First-principles data

silver metagermanate(120) slab (P2_12_12_1)
functional: r2SCAN
ionization energy: 5.90 eV

HfTe4(001) slab (P2_1/m)
functional: r2SCAN
ionization energy: 4.60 eV